Computed values

Within r2SCAN meta-GGA, a (111)-oriented surface of TbCu₄Cd (F4̄3m, #216) is found to have a non-dissociative CH₄ adsorption energy with the r2SCAN functional of -0.22 eV. Within r2SCAN meta-GGA, a (210)-oriented surface of B27 titanium monosilicide is found to have a non-dissociative CH₄ adsorption energy with the r2SCAN functional of -0.16 eV. A (101)-oriented surface of ScCoGe (Pnma, #62) was studied in r2SCAN meta-GGA, where its non-dissociative CH₄ adsorption energy with the r2SCAN functional equals -0.21 eV. A (2̄12)-oriented surface of Zr₇N₈ (P1̄, #2) was studied in r2SCAN meta-GGA, where its non-dissociative CH₄ adsorption energy with the r2SCAN functional equals -0.16 eV.